The (001) face of ZrNi$_{4}$P$_{2}$ (P4$_{2}$/mnm, no. 136) (7.1 Å thick film) was studied in HSE06 (remark: doubtful: it includes the strain energy of another functional's geometry), where its surface formation energy equals 2.10 J/m2.
The (110) surface of Y3Cu4Si2 (C2/m) (7.6 Å film) was studied in MS1 (remark: doubtful: it includes the strain energy of another functional's geometry), where its surface formation energy equals 1.62 J/m2.
The (110) face of CdBiS$_{2}$Cl (C2/m, no. 12) (11.3 Å thick film) was studied in PET-OMAD-S (machine-learned potential), where its surface formation energy equals 0.33 J/m2.
The (110) surface of CaCuO2 (Cmmm) (18.9 Å film) was studied in HISS (remark: doubtful: it includes the strain energy of another functional's geometry), where its surface formation energy equals 1.37 J/m2.